{"formula": "monoclinic HfO2", "case": "gold substituting for hafnium (AuHf), charge -1, atom: Au with 4 O at 1.96 to 2.03 Å, part of the defect", "xc": "r2SCAN ΔSCF", "remark": "such values missed their lab check, which had only other elements; the frozen core may make Au's shifts too large", "Au 4f binding energy minus that of gold substituting for hafnium in charge state -3 [eV]": 2.72, "Au 4f initial-state CLS vs. Au_Hf (q = -3) [eV]": 3.09, "Au 4f XPS shift due to final-state effects (referenced to gold substituting for hafnium in the -3 charge state) [eV]": -0.37}